Calculated properties

* ordered W<sub>0.5</sub>Mo<sub>0.5</sub>Pt (space group Pm), +4.5% uniaxial strain along [001], other dimensions held: r2SCAN average nearest-neighbor distance 2.760 angstrom, shortest W–X distance (X in the first shell) 2.718 angstrom, d<sub>max</sub> from W to its first coordination shell 3.047 angstrom
* potassium hexachlorostannate (K<sub>2</sub>SnCl<sub>6</sub>) (space group Fm-3m), +2.4% uniaxial strain along [110], other dimensions held: LDA average nearest-neighbor distance 2.637 angstrom, shortest Cl–X distance (X in the first shell) 2.416 angstrom, d<sub>max</sub> from Cl to its first coordination shell 2.421 angstrom